Calculated properties

When SbBN2 in C2/m, monoclinic is calculated with rVV10, the shortest distance from Sb to its first shell of neighbours is 2.032 Å and the longest distance from Sb to its first shell of neighbours is 2.117 Å.
We ran DFT (PBEsol) on TaP in P-6m2 and found that its volume is 15 Å³ per atom.
When Li2TaNbO6 in R-3 (at 7.5 GPa) is calculated with DFT (PBE), the mean electron mass is 0.65 electron masses.
We ran PBE+D3(BJ) on TiSnS4 in P-3m1, trigonal and found that its lattice constant a is 3.530 Å, its lattice constant c is 11.36 Å, its density is 3.992 g/cm³ and its mean distance to the nearest neighbour is 2.497 Å.
When Ba2ScTaO6 in P4/mmm, tetragonal is calculated with PET-OMat-S (machine-learned potential), the volume is 14 Å³ per atom.
We ran PET-MAD-S 1.6 (machine-learned potential) on L1₁-ordered PtCu and found that its energy relative to the P3m1 structure is -77.29 meV/atom.
We ran MACE-MPA-0 (machine-learned potential) on CaMg in R-3m (C2/m order) and found that its energy relative to the R-3m order is 0.004 meV/atom.
When GeSiO4 in I41md, tetragonal (uniaxial strain ε = +2.25% along [001]) is calculated with WC, the mean electron mass is 0.34 electron masses.
When Sn2GeSiO8 in Pm, monoclinic (biaxially strained by -0.75% in the (001) plane) is calculated with rigid-ion Morse (force field), the energy relative to the unstrained cell is 1.399 meV/atom and the mean in-plane stress, positive in tension is -2.884 GPa.
We ran HSEsol on Cu2CdTiS4 in I-42m, tetragonal (biaxially strained by -0.75% in the (110) plane) and found that its computed band gap is 1.7 eV.
We ran MACE-MPA-0 (machine-learned potential) on SrPbZr2O6 in I-42m, tetragonal (biaxially strained by +1.5% in the (001) plane) and found that its lowest optical phonon at the zone centre (negative if imaginary) is -101.0 cm⁻¹.
When InSrH3 in Pm-3m (on the lattice of LiSrH3) is calculated with DFT (PBEsol) (remark: without LO-TO splitting), the top optical phonon is 1430 cm⁻¹.